Computed values

According to r2SCAN meta-GGA, Br migration by the interstitial mechanism in Mo3Si in Pm-3n (at the highest saddle for diffusion in three dimensions, Br next to 3 Mo and 2 Si) has a QTAIM atomic charge q(Br) of -0.83 e and a QTAIM atomic basin volume of Br of 15.4 Å^3.